First-principles data

## Zr₄GaSi(101) slab (P4/mcc, tetragonal), 6.2 Å film
HSE results
vacuum work function: 3.38 eV

## LaCoSb2 (P4/nmm), (101) surface, 8.0 Å film
GGA-PBEsol results
vacuum work function: 4.15 eV

## MgMnP (P4/nmm), (100) surface, 9.3 Å film
optB86b-vdW results
vacuum work function: 4.33 eV

## rhombohedral Ni3Se2 (R32), (10-10) surface, 8.6 Å film
GGA-PBEsol results
vacuum work function: 4.92 eV

## CrRh₂(10-10) slab (P6₃/mmc, hexagonal), 9.2 Å film
GGA-PBEsol results
remark: doubtful
vacuum work function: 4.67 eV

## YRh₂B₂C(100) slab (I4/mmm, tetragonal), 7.5 Å film
r²SCAN results
vacuum work function: 4.34 eV

## Cu₂Zn₃(100) slab (Fdd2, orthorhombic), 8.7 Å film
HSE results
vacuum work function: 4.53 eV

## NiCu (C2/m), (001) surface, 3.8 Å film
r²SCAN results
remark: doubtful
vacuum work function: 4.98 eV

## LaPdGa2Si (Imm2), (100) surface, 6.3 Å film
GGA-PBEsol results
vacuum work function: 3.97 eV

## Y₂Sb, (001) slab, about 8 Å thick, with Lu for the outermost Y
HSE results
vacuum work function: 2.64 eV

## WTiSiGe₃(100) slab (C2, monoclinic), 6.3 Å film
HSE results
vacuum work function: 4.51 eV

## SrAuP, (100) slab, about 8 Å thick (on the ordered crystal's own axes), with Hg for the outermost Au
HSE12+SOC results
remark: doubtful: this k-mesh is coarse for a metal
vacuum work function: 3.15 eV